Relaxed structures from a DFT study of these cases:
- a Ga dangling bond (backed by two As and one O) with added F near the interface of Al2O3 on Ga-terminated GaAs(001)
- a Ga dangling bond (backed by two As and one O) near the interface of Al2O3 on Ga-terminated GaAs(001)

They can include metastable forms and reference structures, such as a clean host or a free molecule. Learned potentials proposed many of the starting structures, and made any amorphous part.

A periodic cell (Al56As48FGa56HO95), relaxed in r2SCAN:
257
Lattice="11.3358 0 0 0 11.3358 0 -0.0466 0.1965 31.2178" pbc="T T T"
Ga 8.668 8.697 0.132
Ga 8.153 2.722 0.245
O 1.728 3.998 0.164
Ga 2.636 8.685 0.24
Ga 5.804 5.507 0.307
Ga 5.203 0.469 0.467
Ga 0.544 11.133 0.596
Ga 2.864 2.884 0.967
As 9.817 4.27 1.373
As 1.26 7.088 1.481
As 7.081 7.267 1.481
As 4.096 10.029 1.719
As 9.911 10.119 1.661
As 6.93 1.444 1.848
As 4.372 4.434 1.928
As 1.434 1.394 2.166
Ga 8.472 5.732 2.905
Ga 11.307 8.542 3.014
Ga 5.621 8.593 3.005
Ga 11.177 2.994 3.059
Ga 2.705 5.811 3.051
Ga 8.444 0.056 3.173
Ga 5.709 2.969 3.314
Ga 2.881 11.3 3.416
As 9.864 7.132 4.423
As 9.825 1.548 4.527
As 1.341 4.345 4.483
As 4.174 7.208 4.463
As 7.022 9.948 4.523
As 7.144 4.428 4.561
As 1.327 9.89 4.599
As 4.269 1.513 4.666
Ga 11.265 0.083 5.915
Ga 5.603 5.79 5.896
Ga 11.283 5.765 5.91
Ga 8.458 8.526 5.906
Ga 5.676 0.065 6.013
Ga 2.752 2.931 5.96
Ga 8.467 2.951 5.988
Ga 2.795 8.546 5.989
As 4.205 4.358 7.331
As 9.86 9.984 7.322
As 1.344 1.483 7.355
As 7.066 1.518 7.396
As 9.892 4.353 7.372
As 1.361 7.146 7.376
As 7.02 7.161 7.356
As 4.205 9.992 7.377
Ga 2.776 0.071 8.783
Ga 8.482 0.071 8.768
Ga 5.601 2.929 8.774
Ga 11.275 2.907 8.779
Ga 2.798 5.75 8.776
Ga 8.437 5.738 8.777
Ga 5.621 8.584 8.791
Ga 11.285 8.596 8.775
As 1.375 4.323 10.15
As 4.198 1.492 10.18
As 9.872 1.475 10.207
As 7.023 4.327 10.211
As 4.188 7.184 10.205
As 9.847 7.178 10.172
As 1.367 9.995 10.224
As 7.055 10.011 10.169
Ga 11.302 5.759 11.538
Ga 5.642 0.076 11.586
Ga 2.756 2.903 11.568
Ga 8.413 2.855 11.622
Ga 5.615 5.781 11.615
Ga 8.441 8.596 11.607
Ga 11.297 0.088 11.652
Ga 2.782 8.582 11.676
As 4.151 4.335 12.942
As 9.902 4.307 12.91
As 1.385 1.527 13.048
As 1.331 7.117 13.04
As 6.99 7.247 13.037
As 4.262 10.027 13.035
As 9.88 9.969 13.043
As 6.997 1.448 13.09
Ga 8.492 5.752 14.228
Ga 2.891 0.155 14.428
Ga 5.491 2.936 14.39
Ga 11.279 2.977 14.43
Ga 2.78 5.69 14.435
Ga 11.309 8.579 14.488
Ga 8.433 11.305 14.49
Ga 5.548 8.598 14.592
As 6.995 4.433 15.555
As 9.872 1.484 15.787
As 9.833 7.037 15.806
As 1.585 9.96 15.763
As 1.359 4.308 15.944
As 4.002 7.178 15.885
As 4.122 1.639 15.978
As 7.085 9.946 16.08
Ga 8.221 2.887 16.871
Ga 0.223 0.183 16.956
Ga 5.621 5.803 17.026
Ga 5.81 0.39 17.217
Ga 0.16 5.974 17.303
Ga 8.206 8.009 17.332
Ga 2.377 2.713 17.592
Ga 2.644 8.577 17.674
O 6.992 1.774 17.864
O 6.666 7.142 17.934
O 0.901 7.675 17.884
H 5.034 4.727 18.011
O 1.288 1.227 18.169
O 8.696 3.699 18.431
O 11.164 10.4 18.409
O 4.315 8.392 18.622
O 4.778 11.229 18.681
O 9.425 7.995 18.846
Al 11.102 8.694 18.796
O 11.245 5.086 18.904
O 2.822 3.88 18.985
O 2.316 9.969 19.201
Al 7.535 2.425 19.481
Al 5.814 7.612 19.521
Al 1.117 11.281 19.539
Al 10.02 3.872 19.654
Al 4.021 9.743 19.776
Al 5.198 0.783 20.104
O 6.381 3.77 20.061
Al 4.384 4.037 20.066
Al 1.376 4.748 20.102
O 4.918 6.05 20.187
O 6.912 0.752 20.299
O 9.129 2.297 20.279
O 0.336 3.163 20.312
O 1.882 6.591 20.264
O 7.334 6.907 20.389
O 6.068 9.303 20.412
Al 8.875 7.681 20.567
O -0.017 8.591 20.572
O 4.344 2.227 20.683
O 9.035 4.906 20.839
Al 7.221 5.193 20.79
O 10.893 11.273 20.758
O 1.857 0.877 20.974
Al 3.469 6.679 21.023
O 3.834 8.432 21.146
O 8.734 9.363 21.094
Al 7.325 10.494 21.186
O 4.272 11.008 21.179
Al 9.729 1.119 21.332
O 3.091 4.653 21.259
Al 0.574 7.065 21.394
Al 0.891 2.2 21.631
O 0.304 5.282 21.63
Al 10.403 9.791 21.575
Al 3.377 1.187 21.824
O 9.886 7.128 22.029
O 8.555 0.243 22.209
Al 5.008 9.271 22.239
Al 9.985 5.253 22.372
O 6.737 5.196 22.506
O 10.762 1.852 22.588
O 2.166 2.73 22.777
O 6.46 10.321 22.823
O 3.551 6.536 22.9
Al 2.985 4.478 23.018
O 1.054 7.669 23.004
O 6.026 7.866 23.03
O 6.655 2.103 23.257
O 9.008 3.848 23.288
Al 5.387 6.175 23.328
O 10.749 9.663 23.308
O 3.98 0.859 23.462
Al 7.216 3.786 23.493
O 4.621 4.342 23.637
O 3.706 9.397 23.589
Al 7.641 0.345 23.74
Al 10.644 7.613 23.812
Al 2.649 7.899 23.782
Al 9.83 2.45 23.974
O 10.627 5.816 24.004
Al 7.121 8.864 24.079
O 1.476 0.66 24.213
Al 5.325 1.62 24.298
O 2.008 4.44 24.522
O 8.242 10.185 24.542
Al 0.38 10.642 24.455
Al 3.074 10.888 24.455
Al 1.528 2.552 24.554
O 8.767 7.802 24.667
O 8.756 1.388 24.817
O 11.149 3.073 24.93
O 1.759 9.685 25.044
O 6.819 4.214 25.14
O 5.292 6.273 25.079
O 6.417 0.485 25.195
Al 5.008 4.437 25.43
Al 10.865 4.792 25.374
O 2.324 7.166 25.453
Al 9.467 9.377 25.488
O 4.71 2.629 25.582
O 11.013 8.154 25.563
O 6.105 8.962 25.622
O 10.598 10.766 25.797
O 3.981 11.386 25.929
Al 2.234 5.443 25.993
Al 1.331 8.432 26.231
O 2.02 2.288 26.277
O 9.388 5.124 26.31
Al 5.86 7.333 26.328
Al 7.795 1.14 26.397
Al 5.638 10.533 26.396
Al 8.964 7.086 26.479
Al 3.673 1.715 26.631
O 3.733 4.855 26.648
Al 7.603 4.562 26.697
O 0.618 5.216 26.715
O 7.341 6.496 26.806
O 7.901 2.773 27.025
O 8.866 8.9 27.08
Al 10.563 11.12 27.513
O 4.626 7.233 27.568
O 6.729 11.474 27.578
Al 0.856 2.338 27.669
O 9.108 0.713 27.778
O 6.029 4.524 27.772
O 2.052 8.934 27.795
O 0.736 0.569 27.949
O 10.654 3.165 27.948
O 4.802 9.842 27.863
O 9.945 6.911 27.979
Al 10.393 5.16 28.075
Al 4.486 5.547 28.248
O 4.132 1.566 28.291
Al 9.011 2.624 28.398
Al 3.745 8.504 28.401
O 10.972 9.737 28.519
O 8.614 4.499 28.726
Al 9.636 8.545 28.738
Al 4.665 11.274 28.849
O 1.918 2.97 28.904
Al 1.37 10.268 28.947
O 3.006 5.531 29.116
Al 7.639 11.434 29.195
Al 6.939 4.84 29.263
O 2.937 11.116 29.377
Al 2.761 1.567 29.62
O 0.092 5.341 29.559
Al 1.733 4.588 29.717
O 5.69 6.025 29.717
O 8.394 9.829 29.692
O 8.316 1.811 29.877
O 3.628 8.42 30.097
O 5.955 11.443 30.065
F 1.033 1.232 30.428
O 9.781 7.719 30.45
O 1.135 9.936 30.757
O 6.901 4.208 30.905
O 3.791 1.866 31.045
Ga 10.854 6.243 31.104

A periodic cell (Al56As48FGa56HO95), relaxed in r2SCAN:
257
Lattice="11.3358 0 0 0 11.3358 0 -0.0466 0.1965 31.2178" pbc="T T T"
Ga 8.655 8.694 0.147
Ga 8.161 2.737 0.247
Ga 2.595 8.802 0.232
O 1.738 4.093 0.254
Ga 5.801 5.515 0.318
Ga 0.211 11.178 0.438
Ga 5.271 0.469 0.492
Ga 2.888 2.924 0.975
As 9.812 4.292 1.376
As 1.263 7.15 1.474
As 7.066 7.273 1.489
As 9.868 10.042 1.75
As 4.104 10.056 1.708
As 1.362 1.367 1.935
As 6.967 1.464 1.875
As 4.382 4.459 1.96
Ga 8.464 5.741 2.912
Ga 11.212 2.984 2.993
Ga 2.698 5.849 3.041
Ga 5.613 8.611 3.009
Ga 11.3 8.527 3.058
Ga 8.446 0.059 3.208
Ga 5.709 2.972 3.331
Ga 2.797 11.347 3.308
As 9.851 7.122 4.448
As 9.854 1.568 4.511
As 1.334 4.353 4.452
As 4.168 7.231 4.468
As 7.003 9.962 4.538
As 4.213 1.514 4.617
As 7.142 4.438 4.57
As 1.325 9.926 4.585
Ga 11.265 0.102 5.917
Ga 2.743 2.95 5.942
Ga 5.598 5.806 5.898
Ga 11.276 5.753 5.909
Ga 8.449 8.538 5.914
Ga 5.631 0.082 5.991
Ga 8.481 2.959 5.979
Ga 2.79 8.581 5.981
As 4.197 4.37 7.324
As 9.857 10 7.319
As 1.345 1.504 7.356
As 7.05 1.529 7.368
As 9.89 4.356 7.383
As 1.355 7.161 7.359
As 7.014 7.173 7.364
As 4.195 10.01 7.385
Ga 2.771 0.091 8.787
Ga 8.467 0.087 8.754
Ga 5.6 2.943 8.764
Ga 11.275 2.916 8.787
Ga 8.435 5.75 8.781
Ga 2.792 5.768 8.766
Ga 5.616 8.6 8.794
Ga 11.282 8.607 8.768
As 4.2 1.51 10.18
As 9.862 1.485 10.205
As 1.375 4.341 10.151
As 7.019 4.338 10.211
As 4.183 7.197 10.205
As 9.846 7.192 10.173
As 1.362 10.008 10.223
As 7.053 10.027 10.171
Ga 11.301 5.774 11.541
Ga 5.641 0.093 11.588
Ga 2.757 2.921 11.568
Ga 8.41 2.869 11.623
Ga 5.612 5.795 11.615
Ga 8.441 8.611 11.608
Ga 11.291 0.1 11.651
Ga 2.779 8.597 11.677
As 9.9 4.321 12.914
As 4.152 4.351 12.948
As 1.383 1.541 13.047
As 1.33 7.133 13.045
As 6.99 7.26 13.04
As 4.261 10.042 13.037
As 9.879 9.982 13.049
As 6.997 1.463 13.096
Ga 8.492 5.766 14.235
Ga 2.889 0.17 14.43
Ga 5.493 2.952 14.396
Ga 11.279 2.991 14.433
Ga 2.779 5.706 14.441
Ga 11.31 8.594 14.495
Ga 8.434 11.32 14.494
Ga 5.548 8.613 14.594
As 6.996 4.448 15.567
As 9.874 1.498 15.794
As 9.836 7.049 15.816
As 1.586 9.977 15.771
As 4.005 7.192 15.892
As 4.122 1.654 15.982
As 1.36 4.322 15.95
As 7.087 9.96 16.085
Ga 8.225 2.902 16.881
Ga 0.227 0.2 16.967
Ga 5.625 5.82 17.037
Ga 5.814 0.406 17.219
Ga 0.165 5.987 17.317
Ga 8.212 8.024 17.341
Ga 2.381 2.729 17.598
Ga 2.65 8.589 17.678
O 6.995 1.79 17.876
O 6.67 7.16 17.945
O 0.906 7.69 17.896
H 5.038 4.753 18.031
O 1.29 1.246 18.182
O 8.708 3.707 18.445
O 11.167 10.417 18.42
O 4.318 8.405 18.636
O 4.787 11.242 18.685
Al 11.108 8.711 18.808
O 11.256 5.096 18.919
O 9.432 8.012 18.856
O 2.829 3.894 18.992
O 2.318 9.99 19.212
Al 7.546 2.442 19.492
Al 5.823 7.628 19.533
Al 1.119 11.301 19.552
Al 10.031 3.884 19.67
Al 4.022 9.76 19.783
Al 5.211 0.798 20.106
O 6.391 3.788 20.074
Al 4.389 4.055 20.075
Al 1.387 4.762 20.119
O 4.922 6.07 20.211
O 6.924 0.765 20.31
O 9.136 2.316 20.301
O 0.344 3.178 20.34
O 1.884 6.611 20.276
O 7.346 6.919 20.396
O 6.078 9.316 20.426
Al 8.886 7.696 20.578
O -0.014 8.608 20.585
O 4.355 2.241 20.69
Al 7.239 5.207 20.802
O 10.901 11.291 20.767
O 9.052 4.921 20.855
O 1.861 0.894 20.997
Al 3.469 6.707 21.033
O 8.742 9.375 21.111
O 3.835 8.457 21.157
Al 7.336 10.509 21.197
O 4.284 11.025 21.182
Al 9.742 1.137 21.349
O 3.085 4.663 21.265
Al 0.579 7.083 21.408
Al 10.41 9.812 21.591
Al 0.903 2.22 21.663
O 0.318 5.299 21.651
Al 3.39 1.196 21.824
O 9.894 7.143 22.046
O 8.572 0.252 22.221
Al 5.021 9.288 22.245
Al 9.999 5.268 22.391
O 6.764 5.215 22.52
O 10.774 1.856 22.615
O 2.172 2.748 22.813
O 6.473 10.339 22.836
O 3.548 6.561 22.906
Al 2.982 4.492 23.024
O 1.056 7.691 23.018
O 6.039 7.881 23.026
O 6.678 2.116 23.256
O 9.027 3.861 23.308
Al 5.394 6.194 23.317
O 10.758 9.701 23.324
O 3.989 0.857 23.461
Al 7.236 3.801 23.502
O 4.633 4.378 23.609
O 3.725 9.413 23.604
Al 7.664 0.353 23.752
Al 10.652 7.628 23.829
Al 2.652 7.924 23.794
Al 9.848 2.464 24
O 10.64 5.831 24.025
Al 7.142 8.864 24.082
O 1.491 0.699 24.282
Al 5.342 1.624 24.273
Al 0.378 10.68 24.482
Al 3.079 10.902 24.463
Al 1.545 2.582 24.612
O 2.033 4.453 24.552
O 8.249 10.194 24.563
O 8.775 7.813 24.679
O 8.767 1.4 24.835
O 11.165 3.094 24.955
O 1.761 9.7 25.026
O 5.301 6.291 25.071
O 6.426 0.503 25.209
O 6.819 4.216 25.151
Al 5.008 4.46 25.398
Al 10.877 4.811 25.399
O 4.688 2.653 25.517
O 2.331 7.191 25.471
Al 9.477 9.389 25.511
O 11.02 8.175 25.574
O 6.115 8.961 25.617
O 10.6 10.784 25.831
O 3.989 11.4 25.941
Al 2.251 5.467 26.014
Al 1.335 8.467 26.237
O 9.395 5.135 26.328
Al 5.857 7.338 26.336
Al 7.8 1.159 26.418
O 2.039 2.328 26.372
Al 5.652 10.529 26.371
Al 8.965 7.096 26.501
Al 3.708 1.738 26.604
O 3.761 4.87 26.645
Al 7.609 4.568 26.707
O 0.633 5.245 26.736
O 7.34 6.503 26.814
O 7.94 2.789 27.036
O 8.868 8.906 27.099
O 4.618 7.232 27.582
Al 10.553 11.108 27.563
O 6.686 11.495 27.612
O 9.082 0.696 27.804
Al 0.871 2.295 27.775
O 6.06 4.523 27.801
O 2.091 9.009 27.765
O 4.83 9.838 27.846
O 0.751 0.54 27.96
O 10.685 3.166 27.976
O 9.953 6.918 27.995
Al 10.407 5.172 28.097
O 4.352 1.675 28.221
Al 4.521 5.535 28.26
Al 9.03 2.644 28.434
Al 3.752 8.533 28.391
O 11.011 9.708 28.511
O 8.646 4.514 28.757
Al 9.661 8.552 28.758
Al 4.831 11.31 28.775
Al 1.426 10.363 28.909
O 1.869 2.838 29.121
O 3.057 5.371 29.133
Al 7.693 11.464 29.218
Al 6.967 4.859 29.289
O 3.029 11.287 29.31
Al 3.14 1.718 29.537
O 0.112 5.349 29.58
O 5.705 6.046 29.725
O 8.422 9.843 29.71
Al 1.722 4.573 29.793
O 8.221 1.866 29.857
O 3.543 8.465 30.074
O 6.007 11.437 30.09
F 10.791 1.01 30.308
O 9.789 7.728 30.468
O 1.184 10.128 30.704
O 6.908 4.236 30.931
O 3.948 1.975 31.059
Ga 10.861 6.259 31.132

A periodic cell (Al56As48FGa56HO95), relaxed in HSE06:
257
Lattice="11.3358 0 0 0 11.3358 0 -0.0466 0.1965 31.2178" pbc="T T T"
Ga 8.654 8.681 0.129
Ga 8.156 2.725 0.229
O 1.743 4.08 0.227
Ga 2.584 8.794 0.215
Ga 5.804 5.497 0.307
Ga 0.211 11.169 0.436
Ga 5.26 0.456 0.473
Ga 2.881 2.909 0.954
As 9.806 4.279 1.368
As 1.254 7.136 1.461
As 7.065 7.261 1.478
As 4.097 10.042 1.699
As 9.865 10.024 1.743
As 1.361 1.357 1.937
As 6.958 1.452 1.861
As 4.378 4.444 1.949
Ga 8.46 5.729 2.903
Ga 11.205 2.974 2.987
Ga 2.692 5.836 3.028
Ga 5.609 8.597 2.997
Ga 11.295 8.51 3.052
Ga 8.439 0.045 3.195
Ga 5.703 2.958 3.323
Ga 2.796 11.334 3.306
As 1.329 4.341 4.445
As 9.845 7.107 4.443
As 9.847 1.555 4.502
As 4.163 7.217 4.456
As 6.997 9.948 4.528
As 4.21 1.501 4.614
As 7.138 4.426 4.562
As 1.319 9.911 4.578
Ga 11.259 0.09 5.909
Ga 2.737 2.938 5.936
Ga 11.271 5.739 5.905
Ga 5.592 5.793 5.89
Ga 8.444 8.524 5.908
Ga 5.629 0.066 5.987
Ga 8.475 2.945 5.972
Ga 2.786 8.566 5.974
As 4.192 4.357 7.319
As 9.852 9.987 7.314
As 1.339 1.49 7.35
As 7.045 1.516 7.365
As 9.884 4.341 7.378
As 1.35 7.147 7.355
As 7.007 7.16 7.358
As 4.191 9.995 7.381
Ga 2.765 0.077 8.783
Ga 8.463 0.073 8.752
Ga 5.595 2.931 8.76
Ga 11.269 2.902 8.785
Ga 8.429 5.737 8.776
Ga 2.788 5.755 8.764
Ga 5.611 8.586 8.792
Ga 11.277 8.595 8.764
As 1.37 4.327 10.15
As 4.195 1.498 10.178
As 9.857 1.471 10.205
As 7.014 4.325 10.209
As 4.178 7.183 10.205
As 9.841 7.179 10.17
As 1.358 9.995 10.22
As 7.048 10.013 10.17
Ga 11.297 5.762 11.54
Ga 5.637 0.082 11.587
Ga 2.753 2.908 11.57
Ga 8.405 2.856 11.624
Ga 5.61 5.782 11.616
Ga 8.437 8.596 11.607
Ga 11.288 0.087 11.651
Ga 2.773 8.583 11.676
As 9.897 4.308 12.915
As 4.148 4.339 12.951
As 1.325 7.119 13.047
As 6.986 7.247 13.043
As 4.255 10.03 13.036
As 9.877 9.967 13.048
As 1.379 1.526 13.051
As 6.992 1.452 13.099
Ga 8.49 5.752 14.24
Ga 2.887 0.155 14.435
Ga 5.487 2.94 14.403
Ga 11.278 2.981 14.435
Ga 2.777 5.696 14.446
Ga 11.305 8.58 14.498
Ga 8.433 11.307 14.49
Ga 5.544 8.604 14.591
As 6.993 4.437 15.576
As 9.872 1.484 15.793
As 9.833 7.038 15.824
As 1.581 9.959 15.778
As 3.998 7.192 15.895
As 4.119 1.639 15.99
As 1.359 4.31 15.956
As 7.085 9.949 16.078
Ga 8.222 2.883 16.892
Ga 0.224 0.188 16.973
Ga 5.619 5.82 17.042
Ga 5.817 0.392 17.227
Ga 0.162 5.974 17.326
Ga 8.201 8.019 17.343
Ga 2.38 2.716 17.605
Ga 2.64 8.582 17.691
O 6.998 1.771 17.886
O 0.899 7.679 17.904
H 5.027 4.748 18.036
O 6.66 7.161 17.951
O 1.292 1.229 18.182
O 11.17 10.405 18.428
O 8.707 3.68 18.457
O 4.31 8.388 18.643
O 4.797 11.221 18.691
Al 11.1 8.7 18.81
O 11.252 5.072 18.92
O 9.422 8.01 18.855
O 2.827 3.877 19
O 2.323 9.977 19.213
Al 7.546 2.43 19.498
Al 5.811 7.612 19.542
Al 1.121 11.284 19.552
Al 10.026 3.869 19.682
Al 4.025 9.743 19.789
Al 5.212 0.778 20.11
O 6.384 3.772 20.075
Al 4.381 4.037 20.08
Al 1.377 4.746 20.125
O 4.92 6.05 20.219
O 6.922 0.746 20.317
O 9.132 2.299 20.312
O 0.339 3.164 20.348
O 1.882 6.588 20.285
O 7.341 6.903 20.395
O 6.069 9.299 20.44
Al 8.878 7.685 20.576
O -0.023 8.588 20.584
O 4.352 2.221 20.687
Al 7.226 5.193 20.804
O 10.899 11.271 20.775
O 9.039 4.908 20.856
O 1.856 0.879 20.995
Al 3.467 6.684 21.04
O 8.736 9.363 21.106
O 3.838 8.434 21.159
Al 7.33 10.494 21.204
O 4.279 11.009 21.18
O 3.082 4.646 21.273
Al 9.737 1.115 21.351
Al 0.571 7.066 21.407
O 0.299 5.289 21.643
Al 10.402 9.791 21.59
Al 0.896 2.199 21.664
Al 3.387 1.177 21.817
O 9.885 7.133 22.043
O 8.566 0.233 22.224
Al 5.024 9.26 22.245
Al 9.986 5.26 22.386
O 6.753 5.197 22.52
O 10.766 1.839 22.614
O 2.164 2.729 22.811
O 6.472 10.317 22.84
O 3.547 6.546 22.909
Al 2.983 4.469 23.028
O 1.052 7.676 23.011
O 6.04 7.864 23.034
O 6.673 2.102 23.263
O 9.018 3.849 23.307
Al 5.39 6.177 23.323
O 10.751 9.677 23.323
O 3.985 0.844 23.453
Al 7.227 3.787 23.504
O 4.63 4.369 23.616
O 3.722 9.396 23.595
Al 7.662 0.337 23.754
Al 10.651 7.617 23.821
Al 2.648 7.911 23.786
Al 9.838 2.452 23.993
O 10.631 5.821 24.016
Al 7.137 8.852 24.087
O 1.487 0.673 24.27
Al 5.336 1.605 24.274
Al 3.077 10.886 24.448
O 2.025 4.431 24.545
Al 0.377 10.654 24.476
Al 1.535 2.56 24.603
O 8.244 10.178 24.566
O 8.775 7.802 24.679
O 8.763 1.384 24.831
O 11.157 3.079 24.944
O 1.764 9.68 25.01
O 5.305 6.275 25.075
O 6.425 0.487 25.206
O 6.818 4.203 25.151
Al 5.011 4.446 25.403
Al 10.873 4.797 25.385
O 4.681 2.638 25.511
O 2.323 7.175 25.46
Al 9.48 9.371 25.502
O 11.021 8.164 25.563
O 6.115 8.945 25.62
O 10.601 10.764 25.824
O 3.99 11.387 25.923
Al 2.244 5.45 26.001
Al 1.334 8.453 26.223
O 9.395 5.123 26.318
Al 5.86 7.322 26.337
Al 7.794 1.141 26.411
O 2.027 2.299 26.36
Al 5.649 10.515 26.363
Al 8.965 7.083 26.493
Al 3.698 1.719 26.589
O 3.754 4.861 26.631
Al 7.611 4.556 26.706
O 0.627 5.226 26.719
O 7.343 6.491 26.814
O 7.93 2.77 27.026
O 8.876 8.89 27.092
O 4.615 7.225 27.576
Al 10.541 11.084 27.556
O 6.679 11.481 27.603
O 2.083 9 27.749
O 9.073 0.677 27.791
Al 0.858 2.277 27.764
O 6.046 4.514 27.781
O 4.822 9.829 27.833
O 0.731 0.525 27.958
O 10.674 3.151 27.964
O 9.953 6.901 27.983
Al 10.402 5.155 28.076
O 4.342 1.658 28.204
Al 4.507 5.528 28.246
Al 9.02 2.63 28.418
Al 3.743 8.527 28.377
O 11.008 9.693 28.507
O 8.625 4.5 28.724
Al 9.664 8.533 28.747
Al 4.825 11.301 28.758
Al 1.42 10.35 28.898
O 1.865 2.824 29.099
O 3.036 5.364 29.102
Al 7.686 11.451 29.204
Al 6.95 4.844 29.268
O 3.021 11.275 29.287
Al 3.13 1.7 29.517
O 0.098 5.327 29.565
O 5.686 6.018 29.715
O 8.415 9.833 29.702
O 8.218 1.854 29.842
Al 1.713 4.558 29.769
O 3.525 8.46 30.055
O 5.998 11.427 30.074
F 10.79 1.024 30.33
O 9.782 7.712 30.453
O 1.184 10.129 30.694
O 6.915 4.231 30.912
O 3.931 1.954 31.041
Ga 10.855 6.24 31.115
